{"compound": "tetragonal Al₃Ta", "space_group": "I4/mmm", "system": "aluminum-on-tantalum-site plus tantalum monovacancy pair, TiAl3 prototype, Pearson symbol tI8", "method": "PBEsol + transition-state theory with r²SCAN vibrations", "remark": "the same calculation in r2SCAN missed its lab check on diffusion in compounds", "lg D of the migrating defect in the [001] direction (c axis), D in cm² s⁻¹, 300 °C": -46.0}
{"compound": "cubic NiSi₂", "space_group": "Fm-3m", "system": "nickel-on-silicon-site plus silicon monovacancy pair", "method": "RPBE + transition-state theory with r²SCAN vibrations", "remark": "the same calculation in r2SCAN missed its lab check on diffusion in compounds", "log₁₀ of the defect's own diffusivity (cm²/s, not multiplied by defect concentration) at 300 °C": -14.0}